Simulation summary

- CoAu3In3Sn (Pmm2), FM spin arrangement: GGA-PBEsol near-Fermi-level density of states (DOS, window half-width ≈ 0.4 eV) 0.547 states/eV per atom, spin polarization near E_F -25.08 %, max. atomic spin moment m_s 0.771 μB
- ZrSiGe2 (Pmm2): r²SCAN near-Fermi-level density of states (DOS, window half-width ≈ 0.2 eV) 0.234 states/eV per atom